First-principles data

formula	space group	method	result
Ca3N5Y3	P-1, no. 2	r2SCAN meta-GGA	effective electron mass at 3° to the a direction 0.32 m₀; effective electron mass at 28° to the [1−1−1] direction 0.36 m₀; effective electron mass at 10° to the [01−1] direction 0.43 m₀
CoO3Pd	R-3, no. 148	r²SCAN+U	in-plane (ab) electron effective mass 2.7 m₀; effective mass of electrons along the crystallographic c axis 4.5 m₀
Rb2CeNpS4	P2/m	r²SCAN+rVV10	effective electron mass at 15° to the [10−1] direction 0.66 m₀; electron m* (∥ b) 0.80 m₀; effective electron mass at 10° to the [101] direction 0.83 m₀
CsSr2UO5	Immm	r²SCAN+U	effective mass of electrons along the crystallographic c axis 1.8 m₀; conduction-band effective mass along a 2.0 m₀; electron m* (∥ b) 2.3 m₀
ordered Mg0.5Zn0.5S	Cm, no. 8	r2SCAN meta-GGA	electron m* (∥ b) 0.24 m₀; conduction-band effective mass along a 0.25 m₀; conduction-band effective mass normal to the (001) plane 0.28 m₀
LaO2PuTe	I4mm, no. 107	r2SCAN meta-GGA	in-plane (ab) electron effective mass 2.4 m₀; effective mass of electrons along the crystallographic c axis 24 m₀
ordered Mg0.5Cd0.5S	R3m, no. 160	r2SCAN meta-GGA	in-plane (ab) electron effective mass 0.22 m₀; effective mass of electrons along the crystallographic c axis 0.24 m₀
IrNiO6Pa	P4_2nm, no. 102	r²SCAN+U	in-plane (ab) electron effective mass 4.2 m₀
As2Cs2O5	P1, no. 1	r2SCAN meta-GGA	effective electron mass at 20° to the a direction 0.85 m₀; effective electron mass at 16° to the [1−10] direction 1.2 m₀; effective electron mass at 15° to the [01−1] direction 1.4 m₀
monoclinic zirconium fluoride	-	r2SCAN meta-GGA	electron m* (∥ b) 1.2 m₀; me* at 16° from c 1.4 m₀; me* at 16° from the (100) plane normal 1.7 m₀
Cr2FeKO9	P2_1/m, no. 11	r²SCAN+U	electron m* (∥ b) 1.0 m₀; effective electron mass at 14° to the [10−1] direction 2.2 m₀; me* at 22° from the (100) plane normal 4.7 m₀
Rb2ScTe4Y	P2/m, no. 10	r²SCAN+rVV10	electron m* (∥ b) 0.50 m₀; effective electron mass at 7° to the a direction 0.72 m₀; electron effective mass in a direction tilted 7 degrees from the perpendicular to the ab plane 1.1 m₀
CrMnO6Y2	P2_1/c, no. 14	r²SCAN+U	effective mass of electrons along the crystallographic c axis 5.8 m₀; electron m* (∥ b) 6.0 m₀; conduction-band effective mass along a 26 m₀
Cl6HRbTc	P1, no. 1	r²SCAN+rVV10	conduction-band effective mass along the [10−1] axis 7.4 m₀; effective electron mass at 11° to the [111] direction 40 m₀
CoO6Si2Zn	Pbca, no. 61	r²SCAN+U	conduction-band effective mass along a 44 m₀
C3N6SrTh	R3, no. 146	r2SCAN meta-GGA	in-plane (ab) electron effective mass 1.7 m₀; effective mass of electrons along the crystallographic c axis 1.4 m₀